DFT results

Sr4In6O12Te (I-43m) / PBEsol / bulk modulus 62 GPa
S3 Se3 Sn2 Ti1 (P3m1) / HSE06+D3(BJ) / bulk modulus 44 GPa
In3 Te8 Y3 Zr1 (R-3m) / PBEsol / bulk modulus 28 GPa
Ba2 Ge1 O6 Ti1 (Fm-3m) / PET-OMat-S (machine-learned potential) / bulk modulus 157 GPa
Al2 As1 Sb1 (Pmm2) / PBEsol / bulk modulus 61 GPa
Ga1 H1 Na1 Sb1 (P3m1) / SevenNet-l3i5+D3(BJ) (machine-learned potential) / bulk modulus 30 GPa
Ga3 In1 P2 Sb2 (R3m) / PET-OMat-S (machine-learned potential) / bulk modulus 49 GPa
Ca2 Ga4 Sr1 (Immm) / PET-OMAD-S (machine-learned potential) / bulk modulus 35 GPa
Cd5 Hg1 Te6 (P3m1) / PET-MAD-S 1.6 (machine-learned potential) / bulk modulus 38 GPa
Al1 Mo2 Ru3 (P4/mmm) / HSE06 / bulk modulus 283 GPa
Ag1 Ba1 Pd1 Zn1 (R3m) / MACE-MPA-0 (machine-learned potential) / bulk modulus 40 GPa
Mo3 Nb2 (R-3m) / HSE06 / bulk modulus 243 GPa